First-principles data

PBEsol+D3(BJ) run on BeSe2Zn(110) (I-42d), 5.8 Å slab finished: electron affinity = 3.7 eV
SCAN run on zinc-blende AlP (F-43m), (110) surface, 5.8 Å film finished: electron affinity = 5.2 eV
HSE06@PBE run on HgSe2Sn (Cm), freestanding sheet, layer count 1 finished: electron affinity = 4.0 eV
GGA-PBEsol run on ordered GeS0.5Te0.5(11-20) (R3m), 4.0 Å slab finished: electron affinity = 4.0 eV